First-principles data

formula & space group & system & functional & result \\
\hline
Zn₄SeTe₃ & P-43m & neutral Te self-interstitial (Teᵢ), 32-site supercell & GGA-PBEsol & calculated largest energy gap near the Fermi level 1.049 eV; calculated energy gap between occupied and unoccupied states 1.049 eV \\
triclinic La₂W₂O₉ & - & substitutional Gd impurity at the La site (GdLa) (site 1 of 2), substitution level 1/4 & HSEsol & calculated largest energy gap near the Fermi level 4.352 eV; calculated energy gap between occupied and unoccupied states 4.352 eV; total magnetic moment per cell 7 μB; largest local magnetic moment (spin contribution) 6.901 μB \\